DFT results

| Formula | Symmetry | Case | Functional | DOS within ~0.4 eV of E_F [states/eV per atom] | Spin polarization around the Fermi energy [%] | M_tot per cell [Bohr magnetons] | max. atomic spin moment m_s [Bohr magnetons] |
|---|---|---|---|---|---|---|---|
| Co3Pt2Cu3 | P-4m2 | Ag_Pt (next to 8 Co and 4 Cu), 25% Ag doping | optB88-vdW | 1.008 | -64.68 | 10.96 | 1.652 |